Simulation summary

## AlReWSi3 (No. 99)
DFT (r2SCAN) results
G: 186 GPa
Young's modulus: 439 GPa

## PtMg2Si (No. 194)
DFT (PBE) results
ΔHf: -0.6 eV atom⁻¹